Calculated properties

r²SCAN+rVV10 on rev-vdW-DF2 geometries gives an ordered monolayer of the thiol C18H38S (R-SH → RS* + ½ H2, R = octadecyl) on bare θ-TaN(0001), ending in Ta (3.84 molecules per nm², 2 per cell) (remark: not checked against measurements) a Φ_bare of 5.24 eV.
rev-vdW-DF2 gives an ordered monolayer of the phosphonic acid C4H11O3P (R-PO(OH)2 → RPO3H* + ½ H2, R = butyl) on bare CoSi2(111), ending in a Si-Co-Si trilayer (2-molecule cell, 4.1 molecules/nm²) (remark: not checked against measurements) a Φ_bare of 5.32 eV.
r²SCAN+rVV10 on rev-vdW-DF2 geometries predicts that an ordered monolayer of the phosphonic acid C12H11O3P (R-PO(OH)2 → RPO3H* + ½ H2, R = biphenyl-4-yl) on bare Ir(111) (3.93 molecules per nm², 2 per cell) (remark: not checked against measurements) has a Φ_bare of 5.65 eV.
BEEF-vdW on rev-vdW-DF2 geometries predicts that an ordered monolayer of the phosphonic acid C6H2F5O3P (R-PO(OH)2 → RPO3H* + ½ H2, R = pentafluorophenyl) on bare Al(111) (4.15 molecules per nm², 2 per cell) (remark: not checked against measurements) has a Φ_bare of 4.27 eV.
optB88-vdW on rev-vdW-DF2 geometries gives an ordered monolayer of the sulfonic acid C8H18O3S (R-SO3H → RSO3* + ½ H2, R = octyl) on bare NiAl(110) (3.46 molecules per nm², 2 per cell) (remark: not checked against measurements; noisy by about 0.05 eV) a Φ_bare of 4.89 eV.
optB88-vdW on rev-vdW-DF2 geometries gives an ordered monolayer of the phosphonic acid C12H24F3O3P (R-PO(OH)2 → RPO3H* + ½ H2, R = 12,12,12-trifluorododecyl) on clean Au(111) single-crystal surface (1-molecule cell, 4.58 molecules/nm²) (remark: not checked against measurements; noisy by about 0.05 eV; without the herringbone reconstruction) a Φ_bare of 5.46 eV.
BEEF-vdW on rev-vdW-DF2 geometries gives an ordered monolayer of the amine C6H7N (R-NH2 → RNH2*, R = phenyl) on clean Ti(0001) single-crystal surface (2-molecule cell, 4.49 molecules/nm²) (remark: not checked against measurements; r2SCAN+rVV10's magnetism here may be an artefact) a Φ_bare of 4.53 eV.
rev-vdW-DF2 gives an ordered monolayer of the phosphonic acid C12H27O3P (R-PO(OH)2 → RPO3H* + ½ H2, R = dodecyl) on clean Cu(110) single-crystal surface (2-molecule cell, 4.46 molecules/nm²) (remark: not checked against measurements) a Φ_bare of 4.72 eV.
BEEF-vdW on rev-vdW-DF2 geometries gives an ordered monolayer of the amine C12H27N (R-NH2 → RNH2*, R = dodecyl) on bare RuO2(110) surface (1-molecule cell, 2.55 molecules/nm²) (remark: not checked against measurements; r2SCAN+rVV10's magnetism here may be an artefact) a Φ_bare of 5.78 eV.
optB88-vdW on rev-vdW-DF2 geometries predicts that an ordered monolayer of the amine C8H19N (R-NH2 → RNH2*, R = octyl) on bare β-Mo2N(001) (1-molecule cell, 5.54 molecules/nm²) (remark: not checked against measurements; r2SCAN+rVV10's magnetism here may be an artefact; noisy by about 0.05 eV) has a Φ_bare of 4.15 eV.
optB88-vdW on rev-vdW-DF2 geometries predicts that an ordered monolayer of the phosphonic acid C8H19O3P (R-PO(OH)2 → RPO3* + H2, R = octyl) on clean Ni(111) single-crystal surface (1-molecule cell, 3.85 molecules/nm²) (remark: not checked against measurements; noisy by about 0.05 eV) has a Φ_bare of 5.39 eV.
optB88-vdW on rev-vdW-DF2 geometries gives an ordered monolayer of the alkyne C20H38 (R-C≡CH → RCC* + ½ H2, R = octadecyl) on clean Rh(111) single-crystal surface (1-molecule cell, 4.02 molecules/nm²) (remark: not checked against measurements; noisy by about 0.05 eV) a Φ_bare of 5.45 eV.